DFT results

r2SCANh run on rock salt ytterbium(II) telluride finished: ω_TO(Γ) = 109 1/cm; vs expt.: zone-centre TO phonon = 98 cm⁻¹ (IR)
MS2 run on B1 potassium iodide finished: ω_TO(Γ) = 98.6 1/cm; vs expt.: zone-centre TO phonon = 101 cm⁻¹ (cubic)
B3LYP run on beta-plumbous fluoride finished: ω_TO(Γ) = 88.1 1/cm; vs expt.: zone-centre TO phonon = 106 cm⁻¹ (fluorite, 298 K)
PBE0 run on cubic potassium metatantalate (remark: the highest polar mode's) finished: ω_TO(Γ) = 529 1/cm
DFT-PBE run on alpha-chromium sesquioxide (remark: the highest polar mode's) finished: ω_TO(Γ) = 587 1/cm
r2SCAN+D4 run on calcite-type iron(III) borate (remark: the highest polar mode's) finished: ω_TO(Γ) = 1202 1/cm
HSEsol run on zircon-type holmium(III) phosphate (remark: the highest polar mode's) finished: ω_TO(Γ) = 1094 1/cm
revPBE run on zinc blende boron monophosphide [F-43m, #216] finished: ω_TO(Γ) = 793 1/cm; vs expt.: zone-centre TO phonon = 24.6 THz
BLYP run on thulium(III) phosphate [I4₁/amd, #141] (remark: the highest polar mode's) finished: ω_TO(Γ) = 994 1/cm
DFT (r2SCAN) run on brucite MDH (remark: the highest polar mode's) finished: ω_TO(Γ) = 3839 1/cm
LAK run on zinc blende ZnS [F-43m, #216] finished: ω_TO(Γ) = 270 1/cm; vs expt.: zone-centre TO phonon = 273 cm⁻¹ (zincblende, 300 K)
revPBE+D3 run on Cs2AgBiBr6 [Fm-3m] (remark: the highest polar mode's) finished: ω_TO(Γ) = 139 1/cm
vdW-DF-cx run on B1 baria finished: ω_TO(Γ) = 101 1/cm; vs expt.: zone-centre TO phonon = 4.32 THz (rock salt, 300 K, inelastic neutron scattering)
HSEsol run on rock-salt TiN [Fm-3m] finished: ω_TO(Γ) = 568 1/cm
BLYP run on wolframite-type MgWO4 [P2/c] (remark: the highest polar mode's) finished: ω_TO(Γ) = 818 1/cm
revPBE+D3 run on Ag2WO4 [Pnn2] (remark: the highest polar mode's) finished: ω_TO(Γ) = 853 1/cm